polar orthorhombic (Pca21) ZrO2 with Al on 12.5% of the cation sites, Ti on 6.25% of the cation sites and compensating vacancies on 3.12% of the O sites, stress-free, one quasi-random Zr26Al4Ti2O62 cell | r²SCAN+rVV10 | volume per cation site 33.27 Å³ | mean polar displacement of the anions from their fluorite sites 0.197 Å
D022 Al3Nb [I4/mmm], r2SCAN structure | LAK + Boltzmann transport with a constant relaxation time (remark: the same calculation in r2SCAN missed its lab check on Hall coefficients for a constant mean free path; the mean Hall coefficient's sign depends on the scattering that is assumed) | ordinary weak-field Hall coefficient at 295 K (negative if electron-like) (field along a) -78.2 ×10⁻¹⁰ m³/C | ordinary weak-field Hall coefficient at 295 K (negative if electron-like) (field along c) 30.3 ×10⁻¹⁰ m³/C | ordinary weak-field Hall coefficient at 295 K (negative if electron-like) (averaged over directions) -42.1 ×10⁻¹⁰ m³/C
gaseous SnCl3(OAc), name: (acetato)trichlorotin | ωB97M-V//ωB97X-D3(BJ) | Cl 3p share of the extra electron's orbital in the relaxed anion 43 % | Sn 5s share of the extra electron's orbital in the relaxed anion 33 % | Sn 5p share of the extra electron's orbital in the relaxed anion 15 % | O 2p share of the extra electron's orbital in the relaxed anion 4 % | root-mean-square radius of the extra electron's orbital in the relaxed anion 2.3 Å
Si–Si bond cleavage in the silicon cluster model Si(SiH3)(OH)2-SiH3 by two HF molecules in aqueous solution, explicit solvation by 3 extra waters, 1 molar etchant in preassociated form, associative channel | ωB97M-V/SMD//B3LYP-D4 (remark: this method missed its lab check) | Gibbs energy barrier at 25 °C (largest rise from the reactants or any minimum reached first) 74.7 kJ/mol | log10 of the Eyring rate per bond in s⁻¹ (25 °C, 1 mol/L of preassociated etchant) -0.3
bulk solid Al2(NiPr2)2H4, molecular crystal, space group C2/c, Z = 2 in the primitive cell | r²SCAN-D4//rev-vdW-DF2 (remark: the same calculation in rev-vdW-DF2 missed its lab check on differences between like compounds; melting and decomposition are ignored; this method overstates metal-organics' vapor pressures, on average over tenfold; a very soft mode may overstate the entropy and pressure) | log10 of the vapor pressure in Pa (25 °C) -1.8 | log10 of the vapor pressure in Pa (125 °C) 2.8 | log10 of the vapor pressure in Pa (175 °C) 4.3 | log10 of the vapor pressure in Pa (225 °C) 5.4 | sublimation temperature at a vapor pressure of 1 Torr 380 K
gas-phase formation of Ga(CH3)2I and SiH2ICH3 from Ga(CH3)3 and SiH2I2 via ligand exchange | ωB97M-V//ωB97X-D3(BJ) (remark: not checked against measurements) | activation enthalpy at 298 K (from separated reactants, singlet path) 87.2 kJ/mol
clean Cu(111) surface, inhibitor layer of hexamethyldisilazane (bound by SiMe3(NHSiMe3) → Si2C6H18N* + ½ H2), 1.48 nm² surface unit cell | RPBE//r²SCAN+rVV10 (remark: r2SCAN+rVV10 missed its lab check on layers' densities and losses; the full layer is unfavourable at 200 °C and 100 Pa; this layer may not form) | reaction energy per added molecule (from 2 to 2.7 per nm²) 1.54 eV | reaction energy per added molecule (from 2.7 to 3.4 per nm²) 6.80 eV
cyclic fragment cyclo[C(CH3)(SiCl3)CHCHCHCH] on the Si-terminated PtSi(011) slab (cell axes b < a < c) | RPBE//rev-vdW-DF2 (remark: the same calculation in rev-vdW-DF2 missed its lab check) | adsorption energy (negative if bound) -0.37 eV | formation energy (against CH4(g), SiH4(g), HCl(g) and H2(g)) 5.00 eV
reaction Ru(EtCp)(dmpd)* → Ru(dmpd)* + (EtCp)* on Ru(0001), dmpd: 2,4-dimethylpentadienyl | rev-vdW-DF2 (remark: this method missed its lab check; an adsorbed state has a lower form, perhaps behind a barrier; a lower path, on which other bonds change too, may exist; DFT didn't follow the whole path; the saddle is mainly another motion than the bond's breaking) | activation barrier from the adsorbed reactant 0.92 eV
uncovered (111) face of CoSi2 with a terminal silicon–cobalt–silicon trilayer, surface Co atom (bonded to 7 Si, and to S of the adsorbate; 0.5 Å below the adsorbate-free surface's top heavy atom) beside intact adsorbed thiophene, coverage 0.91 × 10¹⁴ cm⁻² | RPBE ΔSCF on r²SCAN+rVV10 geometries (remark: its lab check passed, but had no case like this; its calibration, in a metal, may not carry over) | core-level Co 2p3/2 binding energy (from the Fermi level, calibrated to one measured line) 778.55 eV
Ir(CO)2⁻ + NO channel of dissociative attachment to Ir(CO)2(NO) in the gas phase | PBE0-D3(BJ)//ωB97X-D3(BJ) (remark: not checked against measurements) | thermochemical threshold energy at 0 K 0.14 eV
single Cu adatom supported on a MoTe2 monolayer sheet | HSE06//r²SCAN+rVV10 (remark: the same calculation in r2SCAN+rVV10 missed its lab check on barriers; the program warned about an electronic state) | hopping diffusion barrier in the easiest direction 0.287 eV
o-hafnium dioxide [Pca21], oxygen divacancy (V_O–V_O), charge +1, spin 1/2, on the O site with 3 Hf at a mean 2.10 Å and the O site with 4 Hf at a mean 2.18 Å, about C1 symmetry, nucleus: Hf with 5 O at 2.03 to 2.22 Å, 3.85 Å from the atom with the most spin | PBEsol on HSE06 geometries (remark: hardly checked against measurements for such a metal; the electron may be partly the host's own; the orbital term is left out, and may be large; the isotropic part lacks core polarization) | isotropic ¹⁷⁷Hf hyperfine coupling a 42.1 MHz | axial ¹⁷⁷Hf hyperfine coupling b (A∥ = a + 2b) 7.37 MHz
polar orthorhombic (Pca21) Hf0.5Zr0.5O2 with Mg on 3.12% of the cation sites and compensating vacancies on 1.56% of the O sites, (111) film at +2% biaxial strain, one quasi-random Zr16Hf15MgO63 cell | PBEsol (remark: not checked against measurements) | lattice constant a 5.282 Å | lattice constant b 5.079 Å | lattice constant c 5.095 Å
the gas-phase dissociative ionization e⁻ + Ga(NEtMe)2 → Ga(NEtMe) + NEtMe⁺ (rearranged) + 2 e⁻ | B2GP-PLYP-D3(BJ)//ωB97X-D3(BJ) (remark: not checked against measurements) | thermochemical threshold energy at 0 K 6.23 eV
wurtzite Al0.75Sc0.25N with 8.33% Y on the cation sublattice, (0001) thin film, in-plane biaxial strain -1%, one Al32Sc12Y4N48 quasirandom supercell, homogeneous ferroelectric switching along the path through the planar h-BN-like configuration | PBEsol (remark: the same calculation in r2SCAN+rVV10 missed its lab check; real films switch at far lower fields) | intrinsic coercive field from the path's steepest slope (forward) 26.2 MV/cm | intrinsic coercive field from the path's steepest slope (backward) 25.0 MV/cm
rutile modification of TiO2, (110) film at +1% biaxial strain, space group Imma, the ideal rutile cell's axes a ≤ b | PBEsol on r²SCAN+rVV10 geometries (remark: this method missed its lab check; its symmetry isn't settled) | optical permittivity along a 7.24 | optical permittivity along b 7.24 | optical permittivity along c 8.74
BaZnPb [P63/mmc], r2SCAN-relaxed structure | LAK + Boltzmann transport with a constant mean free path (remark: not checked against measurements) | transverse orbital magnetoresistance Δρ/ρ (averaged over three axes, with field times mean free path at 100 T nm) 3.4 % | transverse orbital magnetoresistance Δρ/ρ (averaged over three axes, with field times mean free path at 1000 T nm) 120 % | longitudinal orbital magnetoresistance Δρ/ρ (averaged over three axes, with field times mean free path at 100 T nm) 0.38 % | longitudinal orbital magnetoresistance Δρ/ρ (averaged over three axes, with field times mean free path at 1000 T nm) 4.2 %
diamond-cubic Ge [Fd-3m], N on Ge's site, at the measured lattice, charge 0, spin 1/2, about C3v symmetry, nucleus: Ge with 4 Ge at 2.45 to 2.48 Å, 4.21 Å from the atom with the most spin, mean of 6 alike | DD-PBE0 on HSE06 geometries (remark: probably depends on the cell's size; sensitive to the k-mesh; rough, as it's sensitive to the k-mesh; the isotropic part lacks core polarization) | isotropic ⁷³Ge hyperfine coupling a -14.1 MHz | axial ⁷³Ge hyperfine coupling b (A∥ = a + 2b) -0.54 MHz
O-site-doped ZnO (P63mc, [H]/([H]+[O]) = 6.25%, N_H = 2.6×10²¹ cm⁻³), ordered doping, neutral 3m-symmetry centers, lattice parameters constrained to undoped r2SCAN values, excluding spin-orbit coupling | r2SCAN (remark: not checked against measurements; another form is close in energy, and other methods may prefer it) | Fermi level above the conduction band edge (undoped host with as many electrons in jellium) 1.785 eV
oxygen vacancy in amorphous Ga–Zn–O (Ga:Zn = 1:5), model 5 (150 atoms/cell) | r2SCAN (remark: a learned potential made the glass; not checked against measurements; the RPA puts such levels lower in energy) | transition level below conduction band (+2/0, between each charge's most stable site) -0.15 eV
B2 ScZn [Pm-3m], r2SCAN-relaxed structure | LAK | ballistic conductance per area (across the (001) plane) 0.630 ×10¹⁵ S/m² | ballistic conductance per area (across the (110) plane) 0.716 ×10¹⁵ S/m² | ballistic conductance per area (across the (111) plane) 0.737 ×10¹⁵ S/m²
amorphous InGaZnO4 of low density (4.75 g/cm³), O atom (neighbours Ga at 1.85 Å (which has 4 O), Ga at 1.85 Å (4 O), Zn at 2.01 Å (3 O); 2.92 Å from the defect) at interstitial H (charge -1; as H on metal; nearest metals Zn at 1.7 Å, In at 2.2 Å, In at 2.2 Å, Ga at 2.9 Å and In at 3.3 Å) | HSE06 ΔSCF on r²SCAN geometries (remark: not checked against measurements; a learned potential made the glass; usually not the lowest form at this charge; includes a lasting rearrangement of the glass; without the cell's charged background, about 0.2 eV higher per unit of positive charge) | core-level O 1s binding-energy shift (relative to its element's mean in the defect-free film) -0.10 eV
wet-chemical oxidation of the Si-H bond in a Si(GeH3)2(SiH3)-H cluster representing SiGe by aqueous HO2⁻, with 3 extra water molecules treated explicitly, 1 mol L⁻¹ etchant, oxidation via a multistep mechanism | ωB97M-V/C-PCM//B3LYP-D4 (remark: this method missed its lab check; probably too high, as this functional overestimates saddles with a long O-O bond) | Gibbs energy of the second transition state relative to the separated reactants (H-O forms, Si-H breaks and O-O breaks, 25 °C) 89.1 kJ/mol
α-cristobalite SiO2(101) with 4.9 single silanols per nm², Cl atom (bonded to V; accepting an H bond from O; one of 3 alike) of intact adsorbed VOCl3, coverage 0.61 per nm² | PBEsol ΔSCF on r²SCAN+rVV10 geometries (remark: not checked against measurements) | core-level Cl 2p3/2 binding-energy shift (relative to Cl bonded to V in gaseous VOCl3) -1.30 eV
single Ag atom on S-deficient freestanding monolayer 1H-WS2, one S atom removed from the top surface | rev-vdW-DF2 on r²SCAN+rVV10 geometries (remark: the same calculation in r2SCAN+rVV10 missed its lab check) | binding energy (at its deepest site, against the free atom, positive if bound) 1.99 eV | energy relative to the free atom (at the transition state for passing through) 4.85 eV | energy relative to an adatom on the pristine sheet (at its deepest site) -1.41 eV | energy relative to an adatom on the pristine sheet (at the transition state for passing through) 5.42 eV
B3 aluminum arsenide, Ga substituting for Al (Ga_Al), 1e20 neutral defects per cm³ at 300 K, in the relaxation time approximation | PBEsol (partly with r²SCAN force constants) + T-matrix and Boltzmann transport (remark: the same calculation in r2SCAN missed its lab check) | phonon frequency (below which 50% of the heat is carried) 1.7 THz | phonon mean free path (below which 50% of the heat is carried) 280 nm
polar orthorhombic (Pca21) HfO2 with Ce on 6.25% of the cation sites, with the dopants filling adjacent cation planes in turn, normal to the polar phase's c axis, stress-free, Hf30Ce2O64 cell | r²SCAN+rVV10 | mean Bader charge of Ce 2.41 e | mean Bader charge of Hf 2.73 e | mean Bader charge of O -1.36 e
splitting of a free GeF2(OH) molecule into neutral GeF(OH) and F fragments | PBE0-D3(BJ)//ωB97X-D3(BJ) (remark: not checked against measurements) | bond dissociation energy at 0 K 2.94 eV
gaseous AgI | PBE0-D3(BJ) | dipole moment 5.06 D | HOMO energy -6.82 eV | calculated HOMO-LUMO gap 3.76 eV | zero-point energy 1.2 kJ/mol | standard entropy at 298 K 264 J/(mol K) | harmonic wavenumber of the strongest infrared band 201 cm-1
gaseous Ta(NH2), name: amidotantalum | ωB97M-V//ωB97X-D3(BJ) (remark: the singlet is spin-contaminated, so the true gap is probably about twice this) | electronic energy of the singlet relative to the triplet 0.32 eV
an isolated pair of neutral Cd and Ir atoms, lowest electronic state found, relative to the separate atoms | scalar-relativistic Hartree-Fock (remark: not checked against measurements) | interaction energy (0.4 Å apart) 8190.6 eV | interaction energy (0.45 Å apart) 5675.8 eV | interaction energy (0.5 Å apart) 4055.1 eV | interaction energy (0.6 Å apart) 2224.2 eV | interaction energy (0.7 Å apart) 1277.5 eV | interaction energy (0.8 Å apart) 748.7 eV